Simulation summary

compound & space group & case & method & remark & result \\
\hline
InGaZnO4 (IGZO) & P2/m, No. 10 & Al_Ga-H_i, row-ordered Ga/Zn, charge state +1, C1 symmetry (close to Cs) & HSE06 at r2SCAN's lattice & - & length of the defect's H-O bond 0.965 Å; H···O distance from the defect H atom to the nearest acceptor it points toward 2.116 Å; interatomic distance d_Al–O from the defect Al, averaged over 3 adjacent O atoms 1.820 Å \\
hafnon (hafnium orthosilicate) & - & point defect H_i, q = +1, point group C1 & r2SCAN & - & length of the defect's H-O bond 0.996 Å; H···O distance from the defect H atom to the nearest acceptor it points toward 1.885 Å; net spin magnetic moment 0 Bohr magnetons \\
anatase TiO2 & I41/amd & F on O's site next to interstitial H, charge +2, C1 but nearly Cs symmetry & RPBE at r2SCAN's lattice & the defect's name may not fit its relaxed structure & length of the defect's H-O bond 0.981 Å; H···O distance from the defect H atom to the nearest acceptor it points toward 2.163 Å; interatomic distance d_F–Ti from the defect F, averaged over 2 adjacent Ti atoms 2.073 Å \\
HfZrO4 & Pc & vacancy of Hf next to interstitial H, polar orthorhombic phase, Hf and Zr in alternate (001) planes, charge -3, C1 symmetry & HSE06 at r2SCAN's lattice & - & length of the defect's H-O bond 0.964 Å; H···O distance from the defect H atom to the nearest acceptor it points toward 2.349 Å \\
corundum (aluminum oxide) & - & H_i-H_i, q = +2, point group C1 & PBEsol at r2SCAN's lattice & - & shortest H–O bond length at the defect 1.012 Å; length of the shortest H···O contact to an acceptor faced by the other of the defect's two hydrogen atoms 1.637 Å; 2nd-shortest H-O bond distance at the defect site 1.015 Å; H···O separation between one of the defect's two hydrogen atoms and the nearest acceptor it points towards 1.64 Å \\
monoclinic hafnia & P21/c, No. 14 & Zr_Hf-H_i, q = +1, point group C1 & RPBE at r2SCAN's lattice & - & length of the defect's H-O bond 0.984 Å; H···O distance from the defect H atom to the nearest acceptor it points toward 1.929 Å \\
cubic indium(III) oxide & - & Si_In-H_i, q = +2, point group C1 & r2SCAN & - & length of the defect's H-O bond 0.983 Å; H···O distance from the defect H atom to the nearest acceptor it points toward 1.756 Å; interatomic distance d_Si–O from the defect Si, averaged over 4 adjacent O atoms 1.687 Å; net spin magnetic moment 0 Bohr magnetons \\
alpha-quartz silicon dioxide & P3221, No. 154 & As_Si-H_i, q = 0, point group C1 & r2SCAN & - & length of the defect's H-O bond 0.970 Å; H···O distance from the defect H atom to the nearest acceptor it points toward 1.741 Å; net spin magnetic moment 0 Bohr magnetons \\
wurtzite zinc(II) oxide & - & Cu_Zn-H_i, charge state +1, Cs symmetry & PBEsol at r2SCAN's lattice & - & length of the defect's H-O bond 0.989 Å; H···O distance from the defect H atom to the nearest acceptor it points toward 2.505 Å \\
beta-gallium(III) oxide & C2/m, No. 12 & V_Ga-H_i, defect charge -1, Ga site with coordination number 4, local symmetry Cs & r2SCAN & - & length of the defect's H-O bond 0.975 Å; H···O distance from the defect H atom to the nearest acceptor it points toward 2.164 Å; net spin magnetic moment 1 Bohr magnetons \\